{"formula": "(110)-oriented tetragonal Al₄NiPtRu₂ surface", "sg": "P4mm", "case": "10.6 Å thick layer", "xc": "DFT (PBEsol)", "theoretical band gap [eV]": 0.0}
{"formula": "Ba2RhNi", "sg": "R3m", "case": "(11-20) surface, 4.2 Å film", "xc": "HSE06 hybrid DFT", "theoretical band gap [eV]": 0.0}
{"formula": "(010)-oriented orthorhombic Ba₂Cu₃O₅ surface", "sg": "Immm", "case": "3.9 Å thick layer", "xc": "HISS", "theoretical band gap [eV]": 0.0}
{"formula": "BaTa2Se2S4", "sg": "Cm", "xc": "optB88-vdW", "theoretical band gap [eV]": 1.0}
{"formula": "BaSO4", "sg": "Pnma", "case": "(001) surface, 7.1 Å film", "xc": "HSE12", "theoretical band gap [eV]": 7.3}
{"formula": "(100)-oriented monoclinic AlGa₄N₃P₂ surface", "sg": "C2", "case": "7.7 Å thick layer", "xc": "HISS", "remark": "doubtful: the cells may differ in a second way, such as a distortion that only some of them made, so their differences needn't come from the stated change", "theoretical band gap [eV]": 1.8}
{"formula": "(001)-oriented orthorhombic Ca₃N₃V surface", "sg": "Cmcm", "case": "10.0 Å thick layer", "xc": "HISS", "theoretical band gap [eV]": 1.5}
{"formula": "(100)-oriented orthorhombic CdCsF₅K₂ surface", "sg": "Immm", "case": "8.7 Å thick layer", "xc": "DFT (PBEsol)", "theoretical band gap [eV]": 4.3}
{"formula": "(112̄0)-oriented trigonal N₂TiW surface", "sg": "P3m1", "case": "6.1 Å thick layer", "xc": "HSEsol", "theoretical band gap [eV]": 0.0}
{"formula": "MgSnP", "case": "(100) film, about 9 Å thick (on the ordered crystal's own axes), with In for the outermost Mg", "xc": "DFT-LDA", "theoretical band gap [eV]": 0.0}
{"formula": "Zr8Pd5Pt3Sn2Ge2Si4", "sg": "Cm", "xc": "HLE16", "theoretical band gap [eV]": 0.5}
{"formula": "(101)-oriented tetragonal NiSe surface", "sg": "P4₂/mnm", "case": "9.3 Å thick layer", "xc": "HSE06 hybrid DFT", "theoretical band gap [eV]": 0.0}
{"formula": "triclinic AsS₄Sc", "sg": "P1̄", "xc": "HSE06+D3", "theoretical band gap [eV]": 2.3}
{"formula": "(110)-oriented cubic Mn₂RuSn surface", "sg": "F4̄3m", "case": "6.4 Å thick layer", "xc": "HSE06 hybrid DFT", "theoretical band gap [eV]": 0.0}
{"formula": "(112̄0)-oriented trigonal F₆HfRb₂ surface", "sg": "P3̄m1", "case": "12.2 Å thick layer", "xc": "DFT-LDA", "theoretical band gap [eV]": 6.4}
{"formula": "Y2ZnSn", "sg": "P21/m", "case": "(001) surface, 7.9 Å film", "xc": "HSE06 hybrid DFT", "theoretical band gap [eV]": 0.0}